{"formula": "rhombohedral Sn2Se3 (tin sesquiselenide)", "sg": "R-3m, #166", "xc": "r2SCAN+rVV10", "remark": "metallic, and in good metals electrons carry most of the heat", "bulk-to-shear modulus ratio": 2.35, "longitudinal sound velocity [km s⁻¹]": 3.06, "shear-wave speed cs [km s⁻¹]": 1.59, "average sound speed v_avg [km s⁻¹]": 1.78, "Debye temperature θD [K]": 179, "glass limit of κ_lat [W/m·K]": 0.40}
{"formula": "FePdAl2", "sg": "P4/mmm", "xc": "r2SCAN", "remark": "metallic, and in good metals electrons carry most of the heat", "bulk-to-shear modulus ratio": 1.56, "longitudinal sound velocity [km s⁻¹]": 6.30, "shear-wave speed cs [km s⁻¹]": 3.70, "average sound speed v_avg [km s⁻¹]": 4.10, "Debye temperature θD [K]": 519, "glass limit of κ_lat [W/m·K]": 1.4}
{"formula": "orthorhombic Ba3HfF10", "sg": "Cmcm, #63", "xc": "r2SCAN", "bulk-to-shear modulus ratio": 2.41, "longitudinal sound velocity [km s⁻¹]": 4.16, "shear-wave speed cs [km s⁻¹]": 2.15, "average sound speed v_avg [km s⁻¹]": 2.41, "Debye temperature θD [K]": 285, "glass limit of κ_lat [W/m·K]": 0.75}
{"formula": "orthorhombic HfCoZn2", "sg": "Pmmn, #59", "xc": "r2SCAN", "remark": "metallic, and in good metals electrons carry most of the heat", "bulk-to-shear modulus ratio": 3.09, "longitudinal sound velocity [km s⁻¹]": 4.19, "shear-wave speed cs [km s⁻¹]": 1.99, "average sound speed v_avg [km s⁻¹]": 2.24, "Debye temperature θD [K]": 273, "glass limit of κ_lat [W/m·K]": 0.76}
{"formula": "Ba3GaAlSi2", "sg": "Imm2", "xc": "r2SCAN", "remark": "metallic, and in good metals electrons carry most of the heat", "bulk-to-shear modulus ratio": 1.57, "longitudinal sound velocity [km s⁻¹]": 4.02, "shear-wave speed cs [km s⁻¹]": 2.36, "average sound speed v_avg [km s⁻¹]": 2.61, "Debye temperature θD [K]": 247, "glass limit of κ_lat [W/m·K]": 0.49}
{"formula": "rhombohedral YAl3Ge3", "sg": "R-3, #148", "xc": "r2SCAN", "remark": "metallic, and in good metals electrons carry most of the heat", "bulk-to-shear modulus ratio": 1.53, "longitudinal sound velocity [km s⁻¹]": 5.46, "shear-wave speed cs [km s⁻¹]": 3.23, "average sound speed v_avg [km s⁻¹]": 3.58, "Debye temperature θD [K]": 381, "glass limit of κ_lat [W/m·K]": 0.85}
{"formula": "tetragonal SmCuGa3", "sg": "I4mm, #107", "xc": "r2SCAN", "remark": "metallic, and in good metals electrons carry most of the heat", "bulk-to-shear modulus ratio": 1.95, "longitudinal sound velocity [km s⁻¹]": 4.49, "shear-wave speed cs [km s⁻¹]": 2.48, "average sound speed v_avg [km s⁻¹]": 2.76, "Debye temperature θD [K]": 314, "glass limit of κ_lat [W/m·K]": 0.77}
{"formula": "Sr3Mg7In4", "sg": "C2/m", "xc": "r2SCAN", "remark": "metallic, and in good metals electrons carry most of the heat", "bulk-to-shear modulus ratio": 1.59, "longitudinal sound velocity [km s⁻¹]": 4.15, "shear-wave speed cs [km s⁻¹]": 2.43, "average sound speed v_avg [km s⁻¹]": 2.69, "Debye temperature θD [K]": 264, "glass limit of κ_lat [W/m·K]": 0.55}
{"formula": "rhombohedral InZr4Se8", "sg": "R-3m, #166", "xc": "r2SCAN+rVV10", "remark": "metallic, and in good metals electrons carry most of the heat", "bulk-to-shear modulus ratio": 0.98, "longitudinal sound velocity [km s⁻¹]": 3.22, "shear-wave speed cs [km s⁻¹]": 2.12, "average sound speed v_avg [km s⁻¹]": 2.32, "Debye temperature θD [K]": 228, "glass limit of κ_lat [W/m·K]": 0.45}
{"formula": "hexagonal ScNi2Zn3", "sg": "P6/mmm, #191", "xc": "r2SCAN", "remark": "metallic, and in good metals electrons carry most of the heat", "bulk-to-shear modulus ratio": 2.22, "longitudinal sound velocity [km s⁻¹]": 5.42, "shear-wave speed cs [km s⁻¹]": 2.87, "average sound speed v_avg [km s⁻¹]": 3.21, "Debye temperature θD [K]": 395, "glass limit of κ_lat [W/m·K]": 1.1}
{"formula": "YScNb2Ge2", "sg": "P4mm", "xc": "r2SCAN", "remark": "metallic, and in good metals electrons carry most of the heat", "bulk-to-shear modulus ratio": 2.19, "longitudinal sound velocity [km s⁻¹]": 5.32, "shear-wave speed cs [km s⁻¹]": 2.83, "average sound speed v_avg [km s⁻¹]": 3.17, "Debye temperature θD [K]": 346, "glass limit of κ_lat [W/m·K]": 0.82}
{"formula": "tetragonal Ti2Bi", "sg": "I4/mmm, #139", "xc": "r2SCAN", "remark": "metallic, and in good metals electrons carry most of the heat", "bulk-to-shear modulus ratio": 2.20, "longitudinal sound velocity [km s⁻¹]": 3.92, "shear-wave speed cs [km s⁻¹]": 2.09, "average sound speed v_avg [km s⁻¹]": 2.33, "Debye temperature θD [K]": 249, "glass limit of κ_lat [W/m·K]": 0.58}
{"formula": "tetragonal BaSr2Pd2", "sg": "P4/mbm, #127", "xc": "r2SCAN", "remark": "metallic, and in good metals electrons carry most of the heat", "bulk-to-shear modulus ratio": 1.86, "longitudinal sound velocity [km s⁻¹]": 3.12, "shear-wave speed cs [km s⁻¹]": 1.74, "average sound speed v_avg [km s⁻¹]": 1.94, "Debye temperature θD [K]": 183, "glass limit of κ_lat [W/m·K]": 0.37}
{"formula": "calcite-type gallium orthoborate", "xc": "r2SCAN", "bulk-to-shear modulus ratio": 1.84, "longitudinal sound velocity [km s⁻¹]": 8.63, "shear-wave speed cs [km s⁻¹]": 4.85, "average sound speed v_avg [km s⁻¹]": 5.39, "Debye temperature θD [K]": 785, "glass limit of κ_lat [W/m·K]": 2.4}
{"formula": "LaFe2As2", "sg": "I4/mmm", "xc": "r2SCAN", "remark": "metallic, and in good metals electrons carry most of the heat", "bulk-to-shear modulus ratio": 2.29, "longitudinal sound velocity [km s⁻¹]": 4.44, "shear-wave speed cs [km s⁻¹]": 2.33, "average sound speed v_avg [km s⁻¹]": 2.61, "Debye temperature θD [K]": 291, "glass limit of κ_lat [W/m·K]": 0.71}
{"formula": "MAX-phase Hf2GeC", "xc": "r2SCAN", "remark": "metallic, and in good metals electrons carry most of the heat", "bulk-to-shear modulus ratio": 1.60, "longitudinal sound velocity [km s⁻¹]": 5.11, "shear-wave speed cs [km s⁻¹]": 2.99, "average sound speed v_avg [km s⁻¹]": 3.31, "Debye temperature θD [K]": 393, "glass limit of κ_lat [W/m·K]": 0.98}
{"formula": "orthorhombic V2Mn3Al", "sg": "Cmmm, #65", "xc": "r2SCAN", "remark": "metallic, and in good metals electrons carry most of the heat", "bulk-to-shear modulus ratio": 1.20, "longitudinal sound velocity [km s⁻¹]": 6.02, "shear-wave speed cs [km s⁻¹]": 3.78, "average sound speed v_avg [km s⁻¹]": 4.17, "Debye temperature θD [K]": 518, "glass limit of κ_lat [W/m·K]": 1.3}
{"formula": "Y2SbS", "sg": "R-3m", "xc": "r2SCAN+rVV10", "remark": "metallic, and in good metals electrons carry most of the heat", "bulk-to-shear modulus ratio": 1.60, "longitudinal sound velocity [km s⁻¹]": 5.15, "shear-wave speed cs [km s⁻¹]": 3.01, "average sound speed v_avg [km s⁻¹]": 3.34, "Debye temperature θD [K]": 339, "glass limit of κ_lat [W/m·K]": 0.73}
{"formula": "Ca5YAg6", "sg": "Cmmm", "xc": "r2SCAN", "remark": "metallic, and in good metals electrons carry most of the heat", "bulk-to-shear modulus ratio": 2.33, "longitudinal sound velocity [km s⁻¹]": 3.64, "shear-wave speed cs [km s⁻¹]": 1.90, "average sound speed v_avg [km s⁻¹]": 2.13, "Debye temperature θD [K]": 217, "glass limit of κ_lat [W/m·K]": 0.49}
{"formula": "orthorhombic SrCaMgSbAs", "sg": "Cmc21, #36", "xc": "r2SCAN+rVV10", "bulk-to-shear modulus ratio": 1.58, "longitudinal sound velocity [km s⁻¹]": 4.42, "shear-wave speed cs [km s⁻¹]": 2.59, "average sound speed v_avg [km s⁻¹]": 2.87, "Debye temperature θD [K]": 278, "glass limit of κ_lat [W/m·K]": 0.56}
{"formula": "hexagonal Ti6SiSb2", "sg": "P-62m, #189", "xc": "r2SCAN", "remark": "metallic, and in good metals electrons carry most of the heat", "bulk-to-shear modulus ratio": 1.95, "longitudinal sound velocity [km s⁻¹]": 6.08, "shear-wave speed cs [km s⁻¹]": 3.35, "average sound speed v_avg [km s⁻¹]": 3.74, "Debye temperature θD [K]": 426, "glass limit of κ_lat [W/m·K]": 1.0}
{"formula": "Hf3VIr12", "sg": "P4/mmm", "xc": "r2SCAN", "remark": "metallic, and in good metals electrons carry most of the heat", "bulk-to-shear modulus ratio": 1.72, "longitudinal sound velocity [km s⁻¹]": 5.24, "shear-wave speed cs [km s⁻¹]": 3.00, "average sound speed v_avg [km s⁻¹]": 3.33, "Debye temperature θD [K]": 403, "glass limit of κ_lat [W/m·K]": 1.0}
{"formula": "orthorhombic BaAsF5", "sg": "Pbcm, #57", "xc": "r2SCAN", "bulk-to-shear modulus ratio": 1.54, "longitudinal sound velocity [km s⁻¹]": 3.38, "shear-wave speed cs [km s⁻¹]": 1.99, "average sound speed v_avg [km s⁻¹]": 2.21, "Debye temperature θD [K]": 256, "glass limit of κ_lat [W/m·K]": 0.62}
{"formula": "C4H16Br3CeO4", "sg": "P-1", "xc": "r2SCAN+rVV10", "bulk-to-shear modulus ratio": 2.63, "longitudinal sound velocity [km s⁻¹]": 2.89, "shear-wave speed cs [km s⁻¹]": 1.45, "average sound speed v_avg [km s⁻¹]": 1.63, "Debye temperature θD [K]": 213, "glass limit of κ_lat [W/m·K]": 0.62}